Task: estimate the DFT (r2SCAN) result for the neutral N self-interstitial (Nᵢ) in Mo₃WN₄ (P-6m2) (32-site supercell).
Answer: density of states within about 0.4 eV of the Fermi energy 0.349 states/eV per atom